Computed values

Q: What does PBEsol give for the Tl₂WBr₆ (101) surface in I4/m (thickness t = 11.7 Å)?
A: The specific surface energy is 0.1 J m⁻².

Q: What does vdW-DF3-opt1 give for Hf3Zr5In2Bi2 in Imm2?
A: The density of states within about 0.4 eV of the Fermi energy is 0.851 states/eV per atom.

Task: estimate the r2SCAN result for ordered BeGeP₀.₅As₁.₅ in C2.
Answer: a-axis lattice constant 11.99 Å, b lattice parameter 5.352 Å, lattice parameter c 5.345 Å, mass per unit volume 4.530 g/cm³, mean nearest-neighbour (NN) spacing 2.249 Å and lattice parameter β (conventional cell) 116.4 deg

Task: estimate the LDA result for the Tl₂SeBr₆ (101) surface in I4/m (thickness t = 11.8 Å).
Answer: IP 6.9 eV

Q: What does PBEsol give for the neutral Pd vacancy (VPd) in WPd₂Ag in P4/mmm (relative to the pure elements, supercell of 32 atoms)?
A: The E_form is 2.4 eV.

Task: estimate the LDA+SOC result for the Ti₃Pd₄In₂ (10-10) surface in P-3m1 (thickness t = 7.7 Å) (remark: doubtful: it includes the strain energy of another functional's geometry).
Answer: specific surface energy 1.8 J m⁻²

Task: estimate the r2SCAN result for Si substituting for Sb (8-fold site) in CaZn2Sb2 in Amm2 (1 in 12).
Answer: density of states within about 0.4 eV of the Fermi energy 0.203 states/eV per atom

Task: estimate the r2SCAN result for Pd incorporated on the Pt sublattice (PdPt) in Cu3Au-type TiPt₃ (1 of 24 replaced).
Answer: a-axis lattice constant 3.920 Å, average bond length at the dopant site (12 nearest neighbors) 2.768 Å and volumetric strain based on volume per atom -0.098 %

Q: What does r2SCAN give for a neutral Sn antisite on the Cu site (SnCu) in CuInSn₂ in P4/mmm (supercell of 32 atoms)?
A: The density of states within about 0.4 eV of the Fermi energy is 0.434 states/eV per atom.

Q: What does HSE06 give for the (11-20) surface of Ti3VC2Sb2 in P3m1 (6.4 Å film)?
A: The theoretical band-gap energy is 0.0 eV.

Q: What does r2SCAN give for the Mn₂Co₃Al (010) surface in Cmmm (thickness t = 11.9 Å)?
A: The density of states within about 0.2 eV of the Fermi energy is 0.683 states/eV per atom, the spin polarization ratio near the Fermi energy is 25.34 % and the max. atomic spin moment m_s is 3.555 μB.

Task: estimate the HSE06+D3(BJ) result for HfVSe3Te in Cm.
Answer: density of states within about 0.2 eV of the Fermi energy 0.301 states/eV per atom, spin polarization ratio near the Fermi energy 44.10 % and max. atomic spin moment m_s 1.833 μB

Task: estimate the PET-MAD-S 1.6+D3(BJ) (machine-learned potential) result for Ge incorporated on the Ga sublattice (GeGa) (site 3 of 3) in Ga₃Al₃P₄As₂ in Cm (1 of 9 replaced).
Answer: substitution energy 0.9 eV

Task: estimate the r²SCAN+D3(BJ)-ATM result for Be incorporated on the Zn sublattice (BeZn) in Ag₂ZnSiO₄ in Pc (1 of 4 replaced) (remark: doubtful: it includes the strain energy of another functional's geometry).
Answer: substitution energy -2.5 eV

Q: What does HSE06 give for Pd substituting for Si (9-fold site) in Nb5Si3 in Fmmm (1 in 12)?
A: The density of states within about 0.4 eV of the Fermi energy is 0.282 states/eV per atom.

Task: estimate the optPBE-vdW result for the Mg₂TaN₃ (010) surface in C2/m (thickness t = 4.6 Å).
Answer: specific surface energy 3.5 J m⁻²

Task: estimate the WC result for a neutral Al antisite on the Cu site (AlCu) (next to 6 Al and 8 Cu) in Cu₄Al₃ in R-3 (supercell of 28 atoms).
Answer: density of states within about 0.4 eV of the Fermi energy 0.262 states/eV per atom

Task: estimate the PBEsol result for the Mo₃CoNi₂Si₃ (010) surface in Imm2 (thickness t = 6.1 Å).
Answer: density of states within about 0.2 eV of the Fermi energy 0.753 states/eV per atom

Task: estimate the WC result for the Ga₂GeTe (110) surface in I-42d (thickness t = 4.2 Å).
Answer: IP 5.0 eV

Q: What does rev-vdW-DF2 give for a freestanding sheet of NbTi₂Te₆ in C2/m (number of layers: 1)?
A: The ΔE_f is -0.5 eV per atom.

Q: What does PET-MAD-S 1.6 (machine-learned potential) give for AgZn₄ in C2/m?
A: The G_VRH is 14.68 GPa, the VRH Young's modulus is 41.62 GPa, the VRH Poisson's ratio is 0.417, the isotropic aggregate V_P is 3.535 km/s, the polycrystalline transverse sound velocity is 1.332 km/s and the Debye characteristic temperature from elastic data is 183.2 K.

Q: What does MS0 give for a freestanding sheet of HfSeTe in C2/m (3-layer slab)?
A: The IP is 4.9 eV.

Task: estimate the PBEsol result for Te incorporated on the B sublattice (TeB) in hexagonal tantalum diboride (1 of 16 replaced).
Answer: density of states within about 0.4 eV of the Fermi energy 0.363 states/eV per atom

Q: What does r2SCAN give for Bi incorporated on the Te sublattice (BiTe) (6-fold site) in dipotassium tritelluride (K₂Te₃) in Pnma (1 of 24 replaced)?
A: The substitution energy is 0.3 eV.